Calculated properties

double perovskite TiNiLa₂O₆
functional: r2SCAN+U
lowest optical phonon frequency: 69 cm-1

tetragonal Cd₁₁Na (#141)
functional: r2SCAN
lowest optical phonon frequency: 19 cm-1
highest zone-centre vibrational wavenumber excluding the longitudinal-optical (LO) shift: 152 cm-1
frequency of Na vibrating in phase with its periodic images: 72 cm-1

monoclinic Na₃CaFe₂P₃O₁₂ (#15)
functional: r2SCAN+U
lowest optical phonon frequency: 77 cm-1

monoclinic Fe₄B₆O₁₃ (#8)
functional: r2SCAN+U
lowest optical phonon frequency: 50 cm-1